| Crystal | Symmetry | Functional | dip position in the reflection spectrum [nm] | Reflectance at the dip [%] |
|---|---|---|---|---|
| CaWB$_4$ | #191 | r²SCAN | 520 | 39 |
| Ba$_5$In$_3$Ga$_2$Sn | #187 | r²SCAN | 500 | 48 |